First-principles data

* gas-phase dissociative electron attachment e⁻ + GeCl2(OiPr) → GeCl2⁻ + OiPr: B2GP-PLYP-D3(BJ)//ωB97X-D3(BJ) (remark: not checked against measurements) thermodynamic energy threshold E_thr at 0 K 0.46 eV
* β-ZrF4 (-111) surface, reaction Zr* + 4 F* + 2 CO(g) → Zr vacancy + ZrF4(CO)2(g) at a top Zr atom (originally bonded to 6 F), 1.80 nm² surface cell: ωB97M-V//r2SCAN+rVV10 (remark: not checked against measurements) total reaction energy per atom removed 2.20 eV
* all-amorphous HfO2-on-InGaZnO4 stack, O atom (bonded to 1 Ga at 1.86 Å and 2 Zn at 1.87 to 1.90 Å; 1.2 Å into the amorphous InGaZnO4 from the interface) in a stack: r2SCAN ΔSCF on HSE06 geometries (remark: atoms' shifts narrowly missed their lab check; one small model of the interface) O 1s BE shift (reference: mean peak position inside the amorphous InGaZnO4 film) -0.64 eV
* bare (110) face of tungsten, 1,3-diisopropylimidazol-2-ylidene adsorbed, 1.13 nm² supercell: rev-vdW-DF2//r2SCAN+rVV10 (remark: this method missed its lab check on desorption) adsorption energy for molecular (undissociated) adsorption, negative if favorable -3.54 eV
* gaseous PtCl2(CO), name: carbonyldichloroplatinum: binary-encounter-Bethe (BEB) theory on Hartree-Fock orbitals with an ωB97M-V threshold (remark: not checked against measurements; Hartree-Fock's electronic state may differ from DFT's) peak electron-impact total ionization cross section (TICS) 13.4 Å², E(σ_max) for electron-impact ionization 80 eV
* α-cristobalite SiO2(101) with 4.9 single silanols per nm², band of the symmetric Si-O stretch of O bonded to two Si (mixed with the skeletal bend at Si bonded to C and three O; motion of the slab's own bonds; one mode per cell) at the reacting site after the step O-H* + Si(nPr)(OMe)3 → O-Si(nPr)(OMe)2* + MeOH, 1.6 nm² cell: r2SCAN+rVV10 (remark: such values missed their lab check in r2SCAN+rVV10; the product may have lower forms; less sure, as it couples to atoms that were held) harmonic frequency ω 759 cm⁻¹
* gaseous Nb(NtBu)F3, name: (tert-butylimido)trifluoroniobium: ωB97X-D3(BJ) ZPVE 3.647 eV
* Si(100)-2×1:H, with a single H on every dimer atom, Si3H8 adsorbed, 1.18 nm² supercell: ωB97M-V//r2SCAN+rVV10 (remark: not checked against measurements) adsorption energy for molecular (undissociated) adsorption, negative if favorable -0.62 eV